Simulation summary

* AgCuAl2S4 (silver copper aluminum sulfide) in I-42m, Cu-site vacancy: HSE (0/-1) acceptor level above the valence band 0.25 eV, (0/-1) acceptor level below the conduction band 2.33 eV